TcRbN$_{2}$ (space group Cmce) by r2SCAN -> modulus of rigidity 16 GPa, E 43 GPa
Al$_{2}$MgTe$_{4}$ (space group R$\bar{3}$m) by r2SCAN+rVV10 -> modulus of rigidity 16 GPa, E 41 GPa
Ga2SiPo (space group I-42d) by r2SCAN+rVV10 -> modulus of rigidity 32 GPa, E 80 GPa
Co17Al15 (space group P4/mmm) by r2SCAN -> modulus of rigidity 122 GPa, E 299 GPa
Re$_{2}$NbTi (space group Fm$\bar{3}$m) by r2SCAN -> modulus of rigidity 118 GPa, E 308 GPa
ThInY$_{2}$N$_{2}$ (space group P6$_{3}$/mmc) by PBEsol -> modulus of rigidity 63 GPa, E 158 GPa
CaBiTiNbO6 (space group R3) by r2SCAN -> modulus of rigidity 71 GPa, E 188 GPa
VGaPd$_{2}$O$_{4}$ (space group R$\bar{3}$m) by r2SCAN -> modulus of rigidity 72 GPa, E 190 GPa
Cu$_{3}$K$_{5}$O$_{4}$ (space group Cmcm) by r2SCAN+U -> modulus of rigidity 7 GPa, E 20 GPa
Bi$_{2}$GeTeO$_{8}$ (space group P$\bar{1}$) by r2SCAN+rVV10 -> modulus of rigidity 76 GPa, E 190 GPa
Ti$_{6}$Sc$_{2}$Li$_{5}$C$_{3}$ (space group R$\bar{3}$m) by PBEsol -> modulus of rigidity 25 GPa, E 65 GPa
V$_{3}$TlO$_{9}$ (space group C2/m) by r2SCAN+rVV10 -> modulus of rigidity 44.4 GPa, E 115 GPa
Ca$_{2}$AgNi$_{2}$V$_{2}$O$_{12}$As (space group P2$_{1}$/c) by r2SCAN+U -> modulus of rigidity 42 GPa, E 111 GPa
ScTi3N4 (space group Pm-3m) by PBEsol -> modulus of rigidity 195 GPa, E 473 GPa
orthorhombic MnCaO$_{3}$ by r2SCAN -> modulus of rigidity 114 GPa, E 288 GPa
Bi$_{4}$Pb$_{7}$Te$_{11}$Se$_{2}$ (space group P$\bar{1}$) by r2SCAN+rVV10 -> modulus of rigidity 21 GPa, E 51 GPa